{"compound": "Ca2Y4Te5Cl2", "space_group": "R-3m", "method": "r²SCAN+rVV10", "volume [Å³/atom]": 28.6}
{"compound": "InSbS", "space_group": "#62", "method": "r²SCAN+rVV10", "density [g/cm³]": 5.25, "energy above competing phases [meV/atom]": 49, "cohesive energy [eV/atom]": 3.28}
{"compound": "(001)-oriented BaCsAsSe4 surface", "space_group": "#62", "method": "r²SCAN+rVV10", "ionization energy [eV]": 4.61}
{"compound": "(11-1)-oriented CuCON2BF4 surface", "space_group": "#8", "method": "r²SCAN+U+rVV10", "surface energy [J/m2]": 0.12}
{"compound": "PaS", "space_group": "Fm-3m", "method": "DFT (r2SCAN)", "largest atomic moment [μB]": 0.49, "magnetisation [T]": 0.20, "size of the spin polarisation at Fermi level [%]": 62, "lead of parallel spins over the best other order [meV per magnetic atom]": 11}
{"compound": "Ga2MgAs2Te2S2", "space_group": "#166", "method": "a learned potential, on a structure that the potential relaxed and DFT didn't", "volume by a learned potential, on a structure that it relaxed and DFT didn't [Å³ per atom]": 24.64, "formation energy by a learned potential, on a structure that it relaxed and DFT didn't [eV per atom]": -0.661, "energy above rivals by a learned potential, on a structure that it relaxed and DFT didn't [meV per atom]": 45}
{"compound": "(11-23)-oriented Bi2Hg5 surface", "space_group": "#166", "method": "r²SCAN+D4", "surface energy [J/m2]": 0.36}
{"compound": "ZnNi2Nb", "space_group": "#225", "method": "Meep, on r²SCAN", "wire-grid extinction ratio at 365 nm [dB]": 42.8, "wire-grid transmittance at 365 nm [%]": 63}
{"compound": "W2FeO6", "space_group": "#71", "method": "DFT (r2SCAN)", "formation energy [eV/atom]": -1.96}
{"compound": "NiPbNa2O4", "space_group": "#15", "method": "r²SCAN+U", "largest atomic moment [μB]": 1.68, "magnetisation [T]": 0.00, "lead of parallel spins over the best other order [meV per magnetic atom]": -1}
{"compound": "W3N", "space_group": "R-3c", "method": "DFT (r2SCAN)", "formation energy [eV/atom]": -0.04}
{"compound": "scandium oxybromide", "space_group": "#59", "method": "the Bethe-Salpeter equation (on r²SCAN's bands)", "binding energy of the lowest singlet exciton by the Bethe-Salpeter equation [eV]": 0.737, "height of the first bright exciton above the lowest singlet [meV]": 4, "separation of the lowest singlet from the first that isn't dark [meV]": 4, "total oscillator strength of the first bright exciton [per nm³]": 2.45, "best-polarised oscillator strength of the first bright exciton [per nm³]": 7.3, "height of the lowest singlet exciton above the lowest triplet [meV]": 103.7}
{"compound": "rhodium monoboride", "space_group": "#194", "method": "DFT (r2SCAN)", "bulk modulus [GPa]": 295}
{"compound": "Ti2Cr2O7", "space_group": "#2", "method": "r²SCAN+U", "energy above competing phases [meV/atom]": 18}
{"compound": "Gd2W2O9", "space_group": "P21/c", "method": "DFT (r2SCAN)", "bulk modulus [GPa]": 132}
{"compound": "LiTl2CrF6", "space_group": "P-3m1", "method": "DFT (r2SCAN)", "formation energy [eV/atom]": -2.71}
{"compound": "LiMgMn2GeAs", "space_group": "P4mm", "system": "double counting: following, bands: r2scan, kelvin: 600, wavelength: 5000", "method": "r²SCAN+DMFT at 600 K with no U on the anions", "paramagnet's gap in DMFT's optics [eV]": 0.0, "reflectance at 5000 nm by DMFT [%]": 57, "absorption coefficient at 5000 nm by DMFT [per μm]": 8.5, "weight of the conductivity under 0.5 eV by DMFT, as a share of the bands' [%]": 34, "solar absorptance of a metal's flat surface by DMFT [%]": 59, "daylight transmittance of a metal's 10 nm film by DMFT [%]": 37}
{"compound": "Ta2SnO6", "space_group": "#60", "system": "start: r²SCAN, carriers: holes", "method": "G₀W₀@r²SCAN", "hole mass by G0W0, in the lightest direction [mₑ]": 2.64, "hole mass by G0W0, in the heaviest direction [mₑ]": 8.26, "assured density-of-states mass of the holes by G0W0 [mₑ]": 2.53, "complexity factor of the holes by G0W0": 1.5, "assured complexity factor of the holes by G0W0": 1.0}
{"compound": "Ti2NbO", "space_group": "P21", "system": "spin-orbit: if heavy", "method": "r²SCAN with the coupling to phonons", "Sommerfeld coefficient γ in r2SCAN, with any correction for spin-orbit coupling [mJ/(mol K²)]": 6.41}
{"compound": "dithionitronium hexafluoroarsenate", "space_group": "#12", "method": "rev-vdW-DF2", "volume [Å³/atom]": 16.0}
{"compound": "CuCrTe2", "space_group": "P-3m1", "method": "DFT (r2SCAN)", "remark": "the magnetic order is undecided", "largest atomic moment [μB]": 3.39, "magnetisation [T]": 0.00, "size of the spin polarisation at Fermi level [%]": 0.00, "lead of parallel spins over the best other order [meV per magnetic atom]": -2}
{"compound": "TaW6", "space_group": "R-3m", "method": "r²SCAN+D4", "volume [Å³/atom]": 16.1}
{"compound": "Rh2TiHfLi2GeSi", "space_group": "#160", "system": "temperature: 300", "method": "DFT (r2SCAN)", "lattice thermal conductivity along c at 300 K by the Boltzmann equation in r2SCAN [W/(m K)]": 9.24}
{"compound": "Al3Ga7Sr4Ge13", "space_group": "#218", "method": "DFT (r2SCAN)", "lowest optical vibration [cm⁻¹]": 46, "highest vibration at Γ, without the longitudinal shift [cm⁻¹]": 338, "frequency of Sr in step with its own copies [cm⁻¹]": 67}
{"compound": "cadmium diphosphide", "space_group": "#98", "method": "G0W0 with spin-orbit coupling", "computed band gap [eV]": 1.46, "observed": "CdP2 (phase not stated): band gap 1.93 eV (approximate)"}
{"compound": "FeNi2S3", "space_group": "#62", "method": "DFT (r2SCAN)", "net magnetic moment [μB/atom]": 0.00}
{"compound": "Al2SiCN2", "space_group": "#36", "method": "evGW0", "computed band gap [eV]": 5.75}
{"compound": "ReOs6Ir", "space_group": "Pmm2", "method": "DFT (r2SCAN)", "density [g/cm³]": 22.39, "energy above competing phases [meV/atom]": 19, "cohesive energy [eV/atom]": 7.98, "states at Fermi level [per eV per atom]": 0.52}
{"compound": "BiLa8P6S", "space_group": "#225", "method": "Meep, on r²SCAN", "contrast of the mask's dense lines [%]": 96.2, "mask's difference in best focus between two pitches [nm]": 5.7}
{"compound": "gallium selenide", "space_group": "#58", "method": "r²SCAN with independent particles and HSE06's gap", "spread of the onset of absorption between polarisations [eV]": 0.41, "electronic permittivity by independent particles": 9.85, "limiting solar efficiency of a film 500 nm thick [%]": 13.7, "absorption coefficient at 589 nm [per μm]": 0.00, "observed": "GaSe (phase not stated): electronic permittivity 6.55"}
{"compound": "TaAgCs2Te4", "space_group": "#70", "system": "start: r²SCAN", "method": "GW (G₀W₀@r²SCAN)", "computed band gap [eV]": 2.75}
{"compound": "BeMgS2", "space_group": "#122", "system": "temperature: 300", "method": "r²SCAN+rVV10", "lattice thermal conductivity along c at 300 K by the Boltzmann equation in r2SCAN [W/(m K)]": 21.30}